Q: What does RPA@r2SCAN give for NbVRu (I4mm, no. 107)?
A: The formation energy is -0.24 eV/atom.